Computed values

Q: What does PBEsol ΔSCF on r²SCAN+rVV10 geometries give for a Hf atom (bonded to 4 I, and to 3 Si and 4 Ni of the surface) of intact adsorbed HfI4 on clean NiSi(010) (Pnma setting, b the shortest axis) (adsorbed at a surface density of 0.89 × 10¹⁴ per cm²) (remark: its lab check passed, but had no case like this; the thin slab distorts; the surface is metastable, as it has a lower form; partly dissociated, with a bond stretched by over 18%; its calibration, in a metal, may not carry over; at best metastable, as a reacted form is lower; less sure for a transition metal in a compound)?
A: The core-level Hf 4f7/2 binding energy (from the Fermi level, calibrated to one measured line) is 15.27 eV.

Task: estimate the PBEsol ΔSCF on r²SCAN+rVV10 geometries result for a surface Hf atom (bonded to 3 O and 4 F, and to S of the adsorbate; 2.1 Å below the adsorbate-free surface's top heavy atom) beside intact adsorbed H2S on fluorinated m-HfO2(-111) at a coverage of 18.3 F atoms nm⁻² (adsorbed at a surface density of 0.76 × 10¹⁴ per cm²) (remark: its lab check passed, but had no case like this; the surface is metastable, as it has a lower form; its calibration, in a metal, may not carry over; a bond of the surface opens; less sure for a transition metal in a compound).
Answer: core-level Hf 4f7/2 binding energy (from the vacuum level of the adsorbate-free surface, calibrated to one measured line) 24.21 eV

Task: estimate the r²SCAN ΔSCF on r²SCAN+rVV10 geometries result for a Hf atom (bonded to 4 F, and to 2 O of the surface) of intact adsorbed HfF4 on a-SiO2 carrying 2.1 trimethylsilyloxy groups and 2.1 OH per square nanometre (adsorbed at a surface density of 0.69 × 10¹⁴ per cm²) (remark: its lab check passed, but had no case like this; one small patch, and a learned potential made the glass; the surface is metastable, as it has a lower form; its calibration, in a metal, may not carry over; less sure for a transition metal in a compound).
Answer: core-level Hf 4f7/2 binding energy (from the vacuum level of the adsorbate-free surface, calibrated to one measured line) 22.53 eV

Q: What does r²SCAN ΔSCF on r²SCAN+rVV10 geometries give for a Hf atom (bonded to 3 N and 5 C) of intact adsorbed HfCp(NMe2)3 on bare (100)-oriented copper surface (adsorbed at a surface density of 0.99 × 10¹⁴ per cm²) (remark: its lab check passed, but had no case like this; its calibration, in a metal, may not carry over; less sure for a transition metal in a compound)?
A: The core-level Hf 4f7/2 binding energy (from the Fermi level, calibrated to one measured line) is 16.38 eV.

Q: What does HSE06 ΔSCF on r²SCAN+rVV10 geometries give for a Hf atom (in C8H26HfN4; bonded to 4 N, and to 2 O of the surface) of reacted Hf(NMe2)4 (turned into C8H26HfN4 (with H2 from the slab, on O)) on hydroxylated β-Ga2O3(010) at a terminal OH coverage of 5.8 nm⁻² and a bridging OH coverage of 5.8 nm⁻² (adsorbed at a surface density of 0.73 × 10¹⁴ per cm²) (remark: its lab check passed, but had no case like this; its calibration, in a metal, may not carry over; other products may be lower; less sure for a transition metal in a compound)?
A: The core-level Hf 4f7/2 binding energy (from the vacuum level of the adsorbate-free surface, calibrated to one measured line) is 21.52 eV.

Q: What does PBEsol ΔSCF on r²SCAN+rVV10 geometries give for a Hf atom (bonded to 3 N and 5 C, and to Ge of the surface) of intact adsorbed HfCp(NMe2)3 on pristine p(2×2)-reconstructed Ge(100) with buckled dimers (adsorbed at a surface density of 0.78 × 10¹⁴ per cm²) (remark: its lab check passed, but had no case like this; partly dissociated, with a bond stretched by over 18%; its calibration, in a metal, may not carry over; less sure, as electrons probably drifted into a level that the hole pulls down; less sure for a transition metal in a compound)?
A: The core-level Hf 4f7/2 binding energy (from the vacuum level of the adsorbate-free surface, calibrated to one measured line) is 20.91 eV.

Q: What does r²SCAN ΔSCF on r²SCAN+rVV10 geometries give for a Hf atom (bonded to 4 N, and to 2 N of the surface) of intact adsorbed Hf(NMe2)4 on bare, unpassivated (10-10) AlN (adsorbed at a surface density of 0.59 × 10¹⁴ per cm²) (remark: its lab check passed, but had no case like this; partly dissociated, with a bond stretched by over 18%; its calibration, in a metal, may not carry over; less sure for a transition metal in a compound)?
A: The core-level Hf 4f7/2 binding energy (from the vacuum level of the adsorbate-free surface, calibrated to one measured line) is 21.51 eV.

Task: estimate the PBEsol ΔSCF on r²SCAN+rVV10 geometries result for a Hf atom (in a molecule with no bond to the surface; bonded to 4 I) of intact adsorbed HfI4 on Ru(0001) surface with a monolayer of hydrogen adsorbed at fcc hollow sites (adsorbed at a surface density of 0.99 × 10¹⁴ per cm²) (remark: its lab check passed, but had no case like this; its calibration, in a metal, may not carry over; a charge-transfer final state, so the main line may lie higher; less sure for a transition metal in a compound).
Answer: core-level Hf 4f7/2 binding energy (from the Fermi level, calibrated to one measured line) 16.28 eV

Q: What does r²SCAN ΔSCF on r²SCAN+rVV10 geometries give for a Hf atom (bonded to 3 N and 5 C, and to F of the surface) of intact adsorbed HfCp(NMe2)3 on fluorine-passivated Si(100)-2×1 surface with a single F on every dimer atom (adsorbed at a surface density of 0.85 × 10¹⁴ per cm²) (remark: its lab check passed, but had no case like this; partly dissociated, with a bond stretched by over 18%; its calibration, in a metal, may not carry over; at best metastable, as a reacted form is lower; less sure for a transition metal in a compound)?
A: The core-level Hf 4f7/2 binding energy (from the vacuum level of the adsorbate-free surface, calibrated to one measured line) is 21.94 eV.

Task: estimate the r²SCAN ΔSCF on r²SCAN+rVV10 geometries result for a Hf atom (bonded to 4 Cl, and to 2 N of the surface) of intact adsorbed HfCl4 on bare, unpassivated (10-10) GaN (adsorbed at a surface density of 1.01 × 10¹⁴ per cm²) (remark: its lab check passed, but had no case like this; its calibration, in a metal, may not carry over; less sure, as electrons probably drifted into a level that the hole pulls down; less sure for a transition metal in a compound).
Answer: core-level Hf 4f7/2 binding energy (from the vacuum level of the adsorbate-free surface, calibrated to one measured line) 22.28 eV

Task: estimate the PBEsol ΔSCF on r²SCAN+rVV10 geometries result for a Hf atom (bonded to 4 O, and to F of the surface) of intact adsorbed Hf(OMe)4 on β-Si3N4(0001) with 6.0 F and 6.0 NH per nm² (adsorbed at a surface density of 0.67 × 10¹⁴ per cm²) (remark: its lab check passed, but had no case like this; its calibration, in a metal, may not carry over; at best metastable, as a reacted form is lower; less sure for a transition metal in a compound).
Answer: core-level Hf 4f7/2 binding energy (from the vacuum level of the adsorbate-free surface, calibrated to one measured line) 21.05 eV